Calculations on BiTeCl (P63mc, No. 186) (ε_[0001] = +1.5%, uniaxial) with r2SCAN+D3(BJ) yield an average lateral strain of -0.246 %.
Calculations on the barium zirconium titanium oxide Ba3Zr2TiO9 (P4/mmm, No. 123) (ε_[110] = +1%, uniaxial) with r2SCAN yield an average lateral strain of -0.237 %.